DFT results

TiN(111), with a full layer of O in the places of the next N, and H on one O in three, surface O atom (bonded to 3 Ti; 0.1 Å below the adsorbate-free surface's top heavy atom; one of 3 alike) beside reacted Sn(NMe2)4 (split into C6H20N3Sn (with H2 from the slab, with no bond to the surface) and C2H7N (with H from the slab, with no bond to the surface)), coverage 1.08 per nm² / r2SCAN ΔSCF on r2SCAN+rVV10 geometries (remark: its lab check passed, but had no case like this; an idealized termination; other products may be lower) / core-level O 1s binding energy (from the Fermi level, calibrated to one measured line) 530.07 eV
TiAl (space group P4/mmm), L10 structure, in tension along [001], other stresses relaxed / r2SCAN (remark: past the first instability in r2SCAN) / transverse strain (along [100], at 35% tensile strain) -5.4 % / transverse strain (along [100], at 37.5% tensile strain) -5.5 % / transverse strain (along [100], at 40% tensile strain) -5.6 % / transverse strain (along [100], at 42.5% tensile strain) -5.7 % / transverse strain (along [100], at 45% tensile strain) -5.8 %
hydroxylated (101) face of α-cristobalite (SiO2) bearing 4.9 Q³ silanols per nm², etch step (*O)3Si(SH) + HCl(g) → (*O)3SiCl + H2S(g) (HCl replacing SH), in-plane cell area of 1.63 nm² / HSE06-D3(BJ)//r2SCAN+rVV10 / calculated gap of the thin slab with its surface states (before the step) 6.45 eV / highest occupied level of the slab (before the step, relative to vacuum) -7.90 eV / lowest unoccupied level of the slab (before the step, relative to vacuum) -1.45 eV / calculated gap of the thin slab with its surface states (after the step, with any gaseous product gone) 7.66 eV / highest occupied level of the slab (after the step, with any gaseous product gone, relative to vacuum) -9.05 eV / lowest unoccupied level of the slab (after the step, with any gaseous product gone, relative to vacuum) -1.38 eV
monoclinic (P21/c) ZrO2 with Al on 12.5% of the cation sites and compensating vacancies on 3.12% of the O sites, stress-free, one quasi-random Zr28Al4O62 cell / r2SCAN+rVV10 / density 5.558 g/cm³ / effective polar phonon frequency 343 cm-1
GaN (space group P63mc), As on N's site at the threading screw (c-type) dislocation, Burgers vector [0001], line along [0001], lowest core structure found, one defect per 10.4 Å of line / HSE06 on r2SCAN geometries (remark: the same calculation in r2SCAN missed its lab check in Si) / binding energy to the dislocation (positive if they attract, Fermi level 1.36 eV above the valence band) 3.99 eV / binding energy to the dislocation (positive if they attract, Fermi level 3.07 eV above the valence band) 3.21 eV
oxygen vacancy in Ru(0001)/a-HfO2/Ru(0001) stack, interface #1, 3.3 Å from the electrode's outermost atomic layer, in amorphous HfO2, CN = 3 (Hf), 10.5×10¹³/cm² / r2SCAN (remark: one site in one model; only its sign was checked against measurements) / shift of the electron barrier (positive if the effective work function rises) -0.39 eV
HF(ads) on TaSi2(10-12) with Si termination / rev-vdW-DF2 / zero-point energy change on adsorption 0.03 eV / net Bader charge on the adsorbate -0.09 e / work function change on adsorption (one adsorbate per 1.53 nm²) 0.32 eV / highest harmonic wavenumber of the adsorbate 3562 cm-1
CH4 adsorbed on Mo(110) precovered with 7.1 CH3 per nm², 1.12 nm² cell / rev-vdW-DF2 / net Bader charge on the adsorbate -0.02 e / work function change on adsorption -0.06 eV / highest harmonic wavenumber of the adsorbate 3051 cm-1